Mn2CoCuAl4 intermetallic (Pmmm, No. 47) / DFT (PBEsol) / DOS within ~0.4 eV of EF: 0.525 states/eV per atom / spin polarization P close to the Fermi level: -23.34 % / highest spin moment of any atom: 2.064 μB
Fe6Sn3SiGe2 (P3m1) / LAK / DOS within ~0.4 eV of EF: 0.437 states/eV per atom / spin polarization P close to the Fermi level: -2.33 % / highest spin moment of any atom: 2.521 μB